Computed values

monoclinic Al1 F1 Se1 (#12)
functional: SevenNet-0+D3(BJ) (machine-learned potential)
volume: 19 Å³/atom

cubic Pt1 Ti7 (#225)
functional: GGA-PBEsol
energy of formation: -0.2 eV/atom

rhombohedral Bi1 Cs3 Cu1 Rb2 Sb1 (#160), external pressure of 2 GPa
functional: BEEF-vdW
hole mass (harmonic mean over directions): 1.057 m_e

trigonal Cu1 H6 Ir1 Li2 (#164)
functional: RPA@r²SCAN
energy of formation: -0.2 eV/atom